DFT results

According to r2SCAN+rVV10, by a search for non-collinear orders, (H3O)Ru3O6(SO4)2 [R3m, #160] has a net magnetic moment (non-collinear calculation) of 1.35 μB per formula unit.

At the r2SCAN, by a search for non-collinear orders level, Fe2ScIrO6 [P-3m1] shows a net magnetic moment (non-collinear calculation) of 0.00 μB per formula unit.

According to r2SCAN+U, by a search for non-collinear orders, RbFe3O5 [Fm-3] has a net magnetic moment (non-collinear calculation) of 0.00 μB per formula unit.

At the r2SCAN+U, by a search for non-collinear orders level, Fe3CrO6 [Ia-3, #206] shows a net magnetic moment (non-collinear calculation) of 0.00 μB per formula unit.

At the r2SCAN, by a search for non-collinear orders level, Ba2Fe2O5 [Ama2, #40] shows a net magnetic moment (non-collinear calculation) of 0.00 μB per formula unit.

According to r2SCAN, by a search for non-collinear orders, Nb2MnCoSi2 [Pmc2_1, #26] has a net magnetic moment (non-collinear calculation) of 0.00 μB per formula unit.

At the r2SCAN+rVV10, by a search for non-collinear orders level, CsTl2Fe3O6 [P21] shows a net magnetic moment (non-collinear calculation) of 0.00 μB per formula unit.

At the r2SCAN+rVV10, by a search for non-collinear orders level, Mg9FeO10(OH)2 [P3m1, #156] shows a net magnetic moment (non-collinear calculation) of 0.00 μB per formula unit.

At the r2SCAN+U, by a search for non-collinear orders level, Zr2MoO6 [P-1, #2] shows a net magnetic moment (non-collinear calculation) of 2.00 μB per formula unit.